## Os in P63/mmc, unsupported (10-10) film with a thickness of 1.9 nm, made, 16 atomic layers, both faces Os-terminated and cut 0.79 Å above the next layer
PBEsol on rescaled r2SCAN geometries results
remark: not checked against measurements
energy per atom relative to the bulk crystal at 0 K: 0.353 eV/atom
effective surface energy γ_eff at 0 K (excess energy per nominal area): 3.85 J m⁻²

## CoAl in Pm-3m, unsupported (111) film with a thickness of 1.22 nm, made, 15 atomic layers, both faces Al-terminated
r2SCAN on rescaled PBEsol geometries results
remark: not checked against measurements
per-atom excess energy E_exc vs. bulk (0 K, extra atoms vs. Al metal): 0.236 eV/atom
excess energy per unit nominal surface area at 0 K with metallic aluminum as the reference for surplus atoms: 2.06 J m⁻²

## Nb in Im-3m, unsupported Ø 1.32 nm nanowire with [100] axial orientation, made, 25 atoms per repeat
PBEsol on rescaled r2SCAN geometries results
remark: not checked against measurements
energy per atom relative to the bulk crystal at 0 K: 0.845 eV/atom
effective surface energy γ_eff at 0 K (excess energy per nominal area): 2.50 J m⁻²

## W in Im-3m, unsupported (110) film with a thickness of 4.04 nm, made, 18 atomic layers
DFT-r2SCAN results
remark: not checked against measurements
energy per atom relative to the bulk crystal at 0 K: 0.174 eV/atom
effective surface energy γ_eff at 0 K (excess energy per nominal area): 3.53 J m⁻²